Computed values

crystal  symmetry  case  theory  formation energy from the elements [eV atom⁻¹]
Ag2HgGeTeSe3  Cm  -  r²SCAN  -0.21
orthorhombic LiO3PbRb  Cmcm  -  r2SCAN+rVV10  -1.47
sarcopside-type Ni3O8P2  -  -  r2SCAN+U+rVV10  -1.98
orthorhombic Sc2Te3  Fddd  no spin  r²SCAN  -1.44